Q: What does PBEsol give for the (11-20) surface of Ti6GaC (R-3) (7.7 Å film)?
A: The DOS within ~0.2 eV of E$_{F}$ is 1.312 states/eV per atom.

Q: What does SOGGA give for Zr substituting for Sr in beta-SrSi2 (I41/amd) (1 in 10) (remark: doubtful: it includes the strain energy of another functional's geometry)?
A: The substitution energy E$_{sub}$ is 0.52 eV.

Q: What does PBEsol give for a C-for-N substitution (C$_{N}$) in Ba$_{2}$PdCuN (P4/mmm, tetragonal) (1/6 substitution)?
A: The substitution energy E$_{sub}$ is 2.28 eV.

Task: estimate the r2SCAN-L result for a S-for-As substitution (S$_{As}$) (next to 3 Ga and 1 In) in ordered In$_{0.5}$Ga$_{0.5}$As (Pmm2, orthorhombic) (1/12 substitution) (remark: doubtful: it includes the strain energy of another functional's geometry).
Answer: substitution energy E$_{sub}$ 0.20 eV